KCs2TeH [No. 123]
functional: PET-OMat-S (machine-learned potential)
remark: doubtful: the cell and its end members may not have kept one structure
ΔH_mix relative to K3TeH (Pm-3m) and Cs3TeH (Pm-3m): 27.08 meV per atom